DFT results

The (010) face of ScNbSi2 (No. 26) (10.4 Å film) was studied in r2SCAN, where its γ_surf equals 2.03 J/m². Within PBE, the (10-10) surface of MoRuP (P-62m) (15.7 Å film) is found to have a γ_surf of 2.50 J/m². The (110) face of CsCl-type VMn (6.0 Å film) was studied in revPBE (remark: doubtful: it includes the strain energy of another functional's geometry), where its γ_surf equals 3.00 J/m². The (100) face of TiIrSi2 (No. 11) (9.2 Å film) was studied in LDA (remark: doubtful: it includes the strain energy of another functional's geometry), where its γ_surf equals 1.34 J/m².